Computed values

When a (010)-oriented surface of LuO$_{2}$ (C2/m) (7.1 Å film) is calculated with r2SCAN, the theoretical band gap is 3.08 eV.
We ran HSE06 on a (10$\bar{1}$0)-oriented surface of MgPb$_{2}$S$_{2}$Se (P$\bar{3}$m1) (14.0 Å film) and found that its theoretical band gap is 1.19 eV.
We ran PBEsol on Ni$_{6}$Au$_{2}$Sn$_{4}$BiSb (P1) and found that its theoretical band gap is 0.00 eV.
When the (110) surface of BaVS3 (Cmc21) (17.2 Å film) is calculated with HISS (remark: doubtful), the theoretical band gap is 0.51 eV.
When a (110)-oriented surface of Y$_{3}$Cu (P4/mmm) (12.2 Å film) is calculated with LDA, the theoretical band gap is 0.00 eV.
When a (110)-oriented surface of TiNbMnRu (F$\bar{4}$3m) (8.6 Å film) is calculated with HISS, the theoretical band gap is 0.00 eV.
We ran HSE06+D3(BJ) on Al$_{2}$InGaTeSe$_{3}$ (Pm) and found that its theoretical band gap is 1.46 eV.
We ran LDA on HfNbSn2S8 (Pm) and found that its theoretical band gap is 0.00 eV.
When MgS (F$\bar{4}$3m) is calculated with HSE06, the theoretical band gap is 4.54 eV.
We ran LDA on CdSe (P4$_{2}$/mnm) and found that its theoretical band gap is 0.58 eV. Experiment gives CdSe (phase not stated) a band gap of 1.7 eV (bulk macrocrystals).
When a (11$\bar{2}$0)-oriented surface of Ti$_{2}$CuAl$_{4}$ (R3m) (5.6 Å film) is calculated with r2SCAN, the theoretical band gap is 0.00 eV.
We ran N12-SX on BaMgAsF (P4/nmm) and found that its theoretical band gap is 1.98 eV.
When the (11-20) surface of LiMgH3 (R-3) (7.4 Å film) is calculated with HSE06, the theoretical band gap is 4.33 eV.
We ran HSE06 on AlIn$_{3}$N$_{4}$ (Amm2) and found that its theoretical band gap is 1.46 eV.
When a (100)-oriented surface of V$_{2}$Pd$_{5}$ (C2/c) (12.1 Å film) is calculated with r2SCAN, the theoretical band gap is 0.00 eV.
We ran HISS on a (010)-oriented surface of Ba$_{3}$Ag$_{4}$Sn$_{2}$ (C2/m) (7.2 Å film) and found that its theoretical band gap is 0.00 eV.
When a (100)-oriented surface of In$_{2}$AlPSb$_{2}$ (I$\bar{4}$m2) (4.4 Å film) is calculated with HISS+SOC, the theoretical band gap is 1.71 eV.
When a (001)-oriented surface of TaNb$_{5}$Mo$_{6}$ (Immm) (13.5 Å film) is calculated with HSE06, the theoretical band gap is 0.00 eV.
We ran HSE06 on a (100)-oriented surface of Zr$_{2}$Ni$_{2}$Sn (P4$_{2}$/mnm) (10.5 Å film) and found that its theoretical band gap is 0.00 eV.
When Mo$_{2}$IrPt$_{5}$ (Amm2) is calculated with OFR2, the theoretical band gap is 0.00 eV.
We ran HISS on a (10$\bar{1}$0)-oriented surface of CoPdSb$_{2}$ (P$\bar{3}$m1) (6.8 Å film) and found that its theoretical band gap is 0.00 eV.
We ran PBEsol+SOC on a (001)-oriented surface of rock-salt SrPo (6.8 Å film) and found that its theoretical band gap is 1.23 eV.
When a (100) film of V3C (about 8 Å thick, with Nb for the outermost V) is calculated with r2SCAN, the theoretical band gap is 0.00 eV.
When the (10-10) surface of MgYAl (P63/mmc) (8.7 Å film) is calculated with HSEsol, the theoretical band gap is 0.00 eV.